- Ag2ZnI4 (silver tetraiodozincate) in #82: PBE formation energy -0.4 eV atom⁻¹
- K2FeBr4 in P-1: r2SCAN+U+rVV10 formation energy -1.5 eV atom⁻¹
- MgMn2Ga2Ge in P4/nmm: r2SCAN+rVV10 formation energy -0.2 eV atom⁻¹
- ThSeS in #129: r2SCAN+rVV10 formation energy -2.2 eV atom⁻¹
- Na2TiIrO6 in #14: r2SCAN+U formation energy -2.0 eV atom⁻¹
- CsPH2 in #38: r2SCAN formation energy -0.4 eV atom⁻¹
- Cu2ZnO4 in P2/c: r2SCAN formation energy -0.8 eV atom⁻¹
- MgCoB2O5 in P-1: r2SCAN+U formation energy -2.5 eV atom⁻¹
- Zn2SnSe4 in I-4: HSE06 formation energy -0.7 eV atom⁻¹
- Gd2Y3P4 in #12: r2SCAN formation energy -1.6 eV atom⁻¹
- Zr2Si in I4/mcm: r2SCAN formation energy -0.8 eV atom⁻¹; vs lab value: formation enthalpy -208.36 kJ/mol (298 K)
- CaMn2O4 in #40: r2SCAN+rVV10 formation energy -2.5 eV atom⁻¹
- CsNiO2 in C2/c: r2SCAN+U formation energy -1.1 eV atom⁻¹
- Li9Ti2Ag7 in P4mm: r2SCAN formation energy -0.1 eV atom⁻¹
- Pb2InCl5 in Amm2: HSEsol formation energy -1.1 eV atom⁻¹
- EuOs4Al2Si2 in I4/mmm: r2SCAN formation energy -0.4 eV atom⁻¹
- PdBi in Cmcm: r2SCAN formation energy -0.3 eV atom⁻¹
- KLi6TaO6 in #166: r2SCAN formation energy -2.4 eV atom⁻¹
- Lu2Au2In in #127: r2SCAN formation energy -0.9 eV atom⁻¹
- Mo2PdB3 in #63: r2SCAN formation energy -0.3 eV atom⁻¹
- CsAgTeO3 in #1: r2SCANh formation energy -1.1 eV atom⁻¹
- Mg5Ni3Zn2 in #63: r2SCAN formation energy -0.1 eV atom⁻¹
- CoVO3(PO4) in P21: r2SCAN+U formation energy -1.8 eV atom⁻¹
- Li2MnSnS4 in Pc: PBE formation energy -0.9 eV atom⁻¹
- RbFeF3 in #123: r2SCAN formation energy -2.7 eV atom⁻¹
- AuAsTe in Pca21: optB88-vdW formation energy 0.0 eV atom⁻¹
- TlCu(CN)2 in #71: r2SCAN formation energy 0.3 eV atom⁻¹
- CsCrCoP2 in #119: r2SCAN formation energy -0.5 eV atom⁻¹
- MgAuIn in #131: r2SCAN formation energy -0.5 eV atom⁻¹
- NaFeAs (sodium iron arsenide) in #129: r2SCAN+rVV10 formation energy -0.4 eV atom⁻¹
- MnF4 (manganese tetrafluoride) in #64: r2SCAN+rVV10 formation energy -2.6 eV atom⁻¹; vs lab value: MnF4 (phase not stated): formation enthalpy -1108 kJ/mol (298 K)
- NaMn2O4 in #12: r2SCAN+U formation energy -1.9 eV atom⁻¹